Simulation summary

[DD-RSH-CAM] C₂H₆N₄Se₂ (P2₁/c, no. 14): theoretical smallest direct gap = 3.044 eV
[GW (G₀W₀@r²SCAN)] BiS₂ (bismuth disulfide) (C2/m, no. 12): theoretical smallest direct gap = 1.807 eV
[WC] HfTiGe2O8 (C2/m): theoretical smallest direct gap = 1.409 eV
[SCAN0] C₂₄H₂₈N₂O₄ (C2/c, no. 15): theoretical smallest direct gap = 3.249 eV
[DD-PBE0] Ba₂BiSbO₆ (R-3, no. 148): theoretical smallest direct gap = 4.182 eV
[TASK] ordered Mg₀.₂₅Cd₀.₂₅Zn₀.₅Te₀.₂₅Se₀.₇₅ (Pm, no. 6): theoretical smallest direct gap = 1.693 eV
[HSE06] SnC₂N₂Se₂ (P-1, no. 2), at a pressure of 2 GPa: theoretical smallest direct gap = 2.834 eV
[HSE06] Ga₇N₂P₅ (I-4m2, no. 119): theoretical smallest direct gap = 1.242 eV, median energy of the optical transitions = 5.707 eV
[HSEsol] Bi2O3 (P-421c), +1% biaxial strain in the (001) plane: theoretical smallest direct gap = 2.576 eV; vs measured: unstrained Bi2O3 (β, tetragonal, P-421c): band gap = 2.58 eV
[r2SCAN] Pb₃ZnSTe₃ (R3m, no. 160), at the lattice parameters of Cd₃ZnSTe₃ (remark: doubtful: a control may not isolate what it is meant to, or may not be quite as described): theoretical smallest direct gap = 0.795 eV
[B1WC] Ba₂LaNbO₆ (C2/m, no. 12): theoretical smallest direct gap = 4.612 eV
[r²SCAN0] Bi2CN2O2 (P-3m1): theoretical smallest direct gap = 4.271 eV